We ran r2SCAN on r2SCAN+rVV10 geometries on a Hf atom (in C9H21HfO3; bonded to 3 O, and to 2 O of the surface) of the adsorbed product of the step O-H* + Hf(OiPr)4 → O-Hf(OiPr)3* + iPrOH on OH-terminated m-HfO$_2$($\bar{1}$11) (terminal OH: 2.3 nm⁻², bridging OH: 2.3 nm⁻²) (surface coverage 0.76 nm⁻²) (remark: the product may have lower forms) and found that its Bader charge on Hf in the ground state is 2.55 e, its Bader charge of Hf with the core hole (hole charge included) is 2.69 e and its Bader electrons gained by the adsorbate upon core-hole creation (overestimates the charge transfer) is 0.40.
When free-standing h-BN monolayer with one hexagonal ring removed and its 6 rim atoms each terminated with one H, plus one Hf adatom (at the site where it adsorbs) is calculated with r2SCAN+rVV10, the atoms-in-molecules (AIM) charge on Hf is 0.73 e, the local magnetic moment on the Hf atom from Hirshfeld partitioning is 0.10 μB, the total spin magnetic moment is 0 μB, the d$_{min}$(Hf–H) is 2.00 angstrom, the d$_{min}$(Hf–B) is 2.29 angstrom and the d$_{min}$(Hf–N) is 2.32 angstrom.
When F on O's site in HfZrO4 in Pc (polar orthorhombic phase, Hf and Zr in alternate (001) planes, charge +1, on the O site with 2 Hf at 2.04 to 2.13 Å and 1 Zr at 2.17 Å) is calculated with r²SCAN, the QTAIM charge of a single Hf atom 2.1 Å away from the defect centre is 2.67 e, the QTAIM charge of a single Hf atom 2.3 Å away from the defect centre is 2.66 e, the QTAIM charge of a single Zr atom 2.3 Å away from the defect centre is 2.67 e, the QTAIM charge of a single O atom 2.5 Å away from the defect centre is -1.34 e, the QTAIM charge of a single O atom 2.6 Å away from the defect centre is -1.32 e and the average Bader charge of 3 O atoms 2.7 Å from the defect center is -1.33 e.
We ran r²SCAN on Hf on Al's site at the antiphase boundary on (111) in Al3Sc in Pm-3m (with a shift of 1/2[1-10]) and found that its hafnium Bader net charge at the nearest site to the fault plane is 0.34 e, its nearest-neighbour distance of Hf at the site closest to the fault plane is 2.835 angstrom, its QTAIM charge of Hf at a site remote from the fault is 0.38 e, its shortest bond length of Hf in the bulk-like region away from the fault is 2.879 angstrom and its relaxation volume far from the fault is 11.2 Å3.